Calculated properties

polar orthorhombic HfO2 with Ti substituting for 12.5% of the cations, Hf28Ti4O64 SQS supercell, one configuration, matched to the polar phase's (111) plane at +2% biaxial strain, own lowest-energy orientation; r2SCAN+rVV10; Ti effective coordination number: 5.5; mean Ti bond length: 1.983 Å; Hf effective coordination number: 6.5; mean Hf bond length: 2.127 Å; O effective coordination number: 3.2; mean O bond length: 2.106 Å
perovskite CaTiO3 with 1 Zn for Ti and 1 O vacancy in 8 formula units, lowest arrangement found, stress-free, space group P1; r2SCAN+rVV10 (remark: not checked against measurements); effective coordination number (ECoN) of Ti: 5.7; maximum Ti displacement from the ideal position: 0.22 Å; mean zinc–ligand distance: 2.005 Å; minimum Zn bond distance d_min: 1.987 Å; effective coordination number (ECoN) of Zn: 5; maximum Zn displacement from the ideal position: 0.02 Å
BaTiO3–BaZrO3 perovskite superlattice with (001) orientation, 3 and 1 cation planes in turn, stress-free, space group Pmc21; r2SCAN+rVV10 (remark: not checked against measurements); effective coordination number (ECoN) of Ti: 4.6; maximum Ti displacement from the ideal position: 0.24 Å; mean zirconium–ligand distance: 2.077 Å; minimum Zr bond distance d_min: 2.048 Å; effective coordination number (ECoN) of Zr: 5.9; maximum Zr displacement from the ideal position: 0.06 Å